First-principles data

1. orthorhombic AgHg₂BS₄ [Pmn2₁, #31], S monovacancy (VS), site 4b at 0.21 0.68 0.58, in the growth that favours it most: r2SCAN with HSE06 band edges (remark: further charges may be stable) formation energy with Fermi level in mid gap 0.34 eV
2. GaAl3N4 [Pm], N on Ga's site, in the growth that favours it most: r2SCAN with HSE06 band edges formation energy with Fermi level in mid gap 9.15 eV
3. cubic Ru₂HfSi [Fm3̄m, #225], H in an interstitial position (Hᵢ), in the growth that favours it most: r2SCAN with HSE06 band edges formation energy with Fermi level in mid gap 2.23 eV
4. rutile TiO2 [P42/mnm], B on Ti's site, in the growth that favours it most: r2SCAN with HSE06 band edges (remark: further charges may be stable) formation energy with Fermi level in mid gap 1.40 eV
5. antifluorite magnesium methanide, Mg interstitial (Mgᵢ), in the growth that favours it most: r2SCAN with HSE06 band edges (remark: further charges may be stable) formation energy with Fermi level in mid gap 2.79 eV
6. monoclinic HgZn₂Te₃ [Cc, #9], F substituting for Te (FTe), site 4a at 0.14 0.09 0.39, in the growth that favours it most: r2SCAN+rVV10 with HSE06 band edges formation energy with Fermi level in mid gap 1.44 eV
7. monoclinic benzenesulfonamide [Pc, #7], H monovacancy (VH), site 2a at 0.93 0.14 0.53, in equilibrium with the phases into which the crystal would decompose: r2SCAN+rVV10 with HSE06 band edges formation energy with Fermi level in mid gap 2.25 eV
8. Pb5O4(SO4) [P21/c], Sr on Pb's site, site 4e at 0.14 0.59 0.38, in the growth that favours it most: r2SCAN with HSE06 band edges formation energy with Fermi level in mid gap 1.03 eV